1. tetragonal HfZr₂TiN₄ (P4mm, No. 99), Nb(Zr) (site 1 of 2), 1/8 substitution: r2SCAN substitution energy 1.42 eV
2. trigonal Hf₃Zr₂Se₇Te₃ (P3m1, No. 156), P(Se) (site 6 of 7), 1/21 substitution: HSE06+D3(BJ) substitution energy 1.69 eV
3. tetragonal Sr₂HfSnO₆ (I4/m, No. 87), Pb(Sn), 1/4 substitution: r2SCAN substitution energy 3.16 eV
4. orthorhombic NbPd₂ (Immm, No. 71), Zn(Pd), 1/18 substitution: r2SCAN substitution energy 0.27 eV
5. tetragonal GeS₂ (I-42d, No. 122), Si(S), 1/20 substitution: LDA (remark: doubtful: it includes the strain energy of another functional's geometry) substitution energy 1.96 eV
6. cubic Ti₄Co₇Ge₆ (Im-3m, No. 229), Ga(Ge), 1/12 substitution: HSE06 substitution energy -0.03 eV
7. CsCl-type PdIn, Be(Pd), 1/16 substitution: r²SCAN+SOC (remark: doubtful) substitution energy 2.31 eV
8. AgCuZnSiTe4 (I-4), B substituting for Si, 1 in 4: MACE-MPA-0 (machine-learned potential) substitution energy 1.16 eV
9. rhombohedral Ga₇P₂As₄Sb (R3m, No. 160), Pb(Ga) (site 3 of 7), 1/21 substitution: HSE06 (remark: doubtful: it includes the strain energy of another functional's geometry) substitution energy 2.25 eV
10. KInGe2O6 (C2/c), Cl substituting for O (site 2 of 3), 1 in 24: r²SCAN+D3(BJ)-ATM substitution energy 3.31 eV
11. orthorhombic InGaSe₂ (Pmm2, No. 25), Pb(Ga) (site 2 of 2), 1/8 substitution: HSE06+D3(BJ) (remark: doubtful: it includes the strain energy of another functional's geometry) substitution energy 1.71 eV
12. NiAs-type TiSe (P63/mmc), V substituting for Ti, 1 in 18: LDA (remark: doubtful: it includes the strain energy of another functional's geometry) substitution energy 1.42 eV
13. orthorhombic perovskite LaGaO₃, Cd(Ga), 1/8 substitution: r2SCAN substitution energy 4.62 eV
14. triclinic Hf₂TiPd₂Ni₂Sb₄ (P1, No. 1), Ag(Ni) (site 1 of 2), 1/6 substitution: r²SCAN+rVV10 substitution energy 1.55 eV
15. Ga3Al4P2As5 (R3m), Se substituting for As (site 1 of 5), 1 in 15: SevenNet-0 (machine-learned potential) substitution energy -0.33 eV
16. monoclinic KTcCl₃ (Cc, No. 9), S(Cl) (site 1 of 6), 1/24 substitution: LDA (remark: doubtful: it includes the strain energy of another functional's geometry) substitution energy 0.73 eV